Simulation summary

Q: What does HSE06 give for AgY₂Mg (space group Fm3̄m) (remark: without LO-TO splitting)?
A: The highest zone-center phonon frequency is 226 cm⁻¹.

Q: What does PBEsol give for Li₅PS (space group P4/mmm) (remark: without LO-TO splitting)?
A: The highest zone-center phonon frequency is 483 cm⁻¹.

Task: estimate the PBEsol result for SbNO (space group P32) (remark: without LO-TO splitting).
Answer: highest zone-center phonon frequency 822 cm⁻¹

Task: estimate the PET-OMat-S (machine-learned potential) result for PbZn₂YMg (space group I4̄m2) (remark: without LO-TO splitting).
Answer: highest zone-center phonon frequency 252 cm⁻¹

Q: What does r2SCAN give for GaAuLaBa (space group F4̄3m) (remark: without LO-TO splitting)?
A: The highest zone-center phonon frequency is 112 cm⁻¹.

Task: estimate the PBE0 result for CdCu₂SiSSe₃ (space group Cm) (uniaxial [100] strain of +0.8%) (remark: without LO-TO splitting).
Answer: highest zone-center phonon frequency 477 cm⁻¹

Q: What does PBEsol give for ordered Cd₀.₁₂₅Zn₀.₈₇₅Te (space group P3m1) (remark: without LO-TO splitting)?
A: The highest zone-center phonon frequency is 201 cm⁻¹.

Q: What does PET-OMAD-S (machine-learned potential) give for Ta5Nb2 (space group R-3m) (remark: without LO-TO splitting)?
A: The highest zone-center phonon frequency is 181 cm⁻¹.

Task: estimate the r2SCAN result for Pt₄Co (space group I4/m) (remark: without LO-TO splitting).
Answer: highest zone-center phonon frequency 178 cm⁻¹

Q: What does HSE06 give for ordered Ta₁.₅Nb₀.₅W (space group P4/mmm) (remark: without LO-TO splitting)?
A: The highest zone-center phonon frequency is 207 cm⁻¹.

Task: estimate the r2SCAN result for ZnHg₂CdS₄ (space group I4̄2m) (remark: without LO-TO splitting).
Answer: highest zone-center phonon frequency 296 cm⁻¹

Q: What does r2SCAN give for Ti2V2Ru (space group R-3m) (remark: without LO-TO splitting)?
A: The highest zone-center phonon frequency is 301 cm⁻¹.